## VCl$_{4}$ + CH$_{3}$OH → V(CH$_{3}$O)Cl$_{3}$ + HCl TS (protolysis, gas phase), doublet reaction channel
ωB97X-D3(BJ) results
interatomic distance R(V-Cl) of the cleaving bond: 2.62 Å
V-Cl Mayer bond order (breaking bond): 0.52
interatomic distance R(H-O) of the cleaving bond: 1.26 Å
H-O Mayer bond order (breaking bond): 0.34
forming V–O bond length: 1.84 Å
MBO(V···O) for the bond being formed: 0.78